Computed values

Al4IrCaSi2 (P4/mmm, no. 123), shear strain of +3.6% between the [100] and [001] directions / PET-OMAD-S (machine-learned potential) / strain energy 3.963 meV per atom / σ_shear 2.064 GPa
Sr6N2BiSb (Fm-3m, no. 225) / mBJ / harmonic average of the effective mass of holes over crystal directions 0.303 m_e
Al3Zn2NiY3 (P-62m, no. 189), +2% strain along [0001], no Poisson relaxation / vdW-DF3-opt1 / theoretical Eg 0.00 eV
Sr2GeO2Te2 (C2/m, no. 12) / r²SCAN / V/N 23.3 Å^3/atom
CoC4N2H4Br2 (Cmmm, no. 65) / HSE06 (remark: doubtful: it includes the strain energy of another functional's geometry) / E_form -0.21 eV per atom
GaNi2S3 (Cm, no. 8), Imm2 atomic arrangement / r2SCAN-L (remark: doubtful: it includes the strain energy of another functional's geometry) / configurational energy (Cc ordering taken as zero) 6.581 meV per atom
NaK2SbO4 (I-4, no. 82) / HSE06 (remark: doubtful: it relaxed to a cell whose proportions differ from the given one's by over 8%) / theoretical smallest valence-to-conduction band gap at the same k-point 4.496 eV
Co7Mo (P-6m2, no. 187) / SevenNet-l3i5 (machine-learned potential) / E_form -0.02 eV per atom